Simulation summary

DFT (PBEsol) run on tetragonal ordered Sr1.5Ca0.5Mg [P4/mmm] finished: K0 = 18 GPa